Calculated properties

According to DFT-r2SCAN, La5AuGa4 (space group P4/mmm) has a colour CIELAB (L*) of 83, a colour CIELAB (a*) of -2, a colour CIELAB (b*) of 1 and a colour CIELAB (C*) of 2. According to r2SCAN+rVV10, C6H12O4·H2O (space group C2) has an electron effective mass of 2.60 electron masses. According to r2SCAN shifted to the HSE06 gap, CaAgPO4 (space group Cmcm) has a refractive index at 589 nm (along a) of 1.76, a refractive index at 589 nm (along b) of 1.79 and a refractive index at 589 nm (along c) of 1.78. At the r2SCAN+U level, Ba3FeF9 (space group Pnma) shows a nearest neighbours (Fe–F) of 1.90 Å and a nearest neighbours (Ba–F) of 2.49 Å. According to DFT-r2SCAN, CaCu2 (space group C2/m) has an interband ε2 (0.5 eV) of 74, an interband ε2 (0.75 eV) of 39, an interband ε2 (1 eV) of 29, an interband ε2 (1.25 eV) of 17, an interband ε2 (1.5 eV) of 9.6 and an interband ε2 (2 eV) of 7.1. According to DFT-r2SCAN, Sr2ZnGa3 (space group Fmmm) has an interband ε2 (3 eV) of 11 and an interband ε2 (5 eV) of 6.0. At the DFT-r2SCAN level, CaLa2Zn8 (space group Immm) shows a volume of 20.9 Å³ per atom. According to r2SCAN+rVV10, C14H14Br2N4Pb (space group P2/c) has an electron mass within layers of 16 m_e, an electron density of states mass of 10 m_e, an effective density of conduction states at 300 K of 8.5e+20 per cm³, a distance to the next conduction band of 0.00 eV, a hole mass of 3.1 m_e and a hole mass within layers of 2.4 m_e. At the DFT-r2SCAN level, Ni3Te2Se4 (space group C2/m) shows a mean Bader basin volume (Ni) of 11.8 Å³, a mean Bader basin volume (Te) of 25.7 Å³ and a mean Bader basin volume (Se) of 22.4 Å³. At the r2SCAN + spin-orbit coupling level, CsBaVS4 (space group P2_1/m) shows a r2SCAN gap with the coupling of 1.77 eV. According to DFT-r2SCAN, La4Rh3Cu (space group Pmm2) has a formation energy of -0.64 eV per atom. At the DFT-r2SCAN level, CoSc6Se5 (space group C2/m) shows a formation energy of -1.58 eV per atom. At the DFT-r2SCAN level, La3Al3Ge2 (space group Cmcm) shows an interband ε2 (3 eV) of 15 and an interband ε2 (5 eV) of 8.1. At the DFT-r2SCAN level, H-type La2Si2O7 (space group P-1) shows a mean Bader basin volume (La) of 18.2 Å³, a mean Bader basin volume (Si) of 2.8 Å³ and a mean Bader basin volume (O) of 15.3 Å³. At the DFT-r2SCAN level, CaBiO2I (space group Cmcm) shows a nearest neighbours (Bi–O) of 2.23 Å, a nearest neighbours (Ca–O) of 2.33 Å and a nearest neighbours (Ca–I) of 3.57 Å. According to DFT-r2SCAN, Hf2Pt (space group I4/mmm) (remark: metallic, and in good metals electrons carry most of the heat) has a bulk over shear modulus of 2.43, a longitudinal sound speed of 3.96 km/s, a transverse sound speed of 2.04 km/s, a mean sound speed of 2.28 km/s, a Debye temperature of 254 K and a minimum lattice thermal conductivity of 0.62 W/(m K).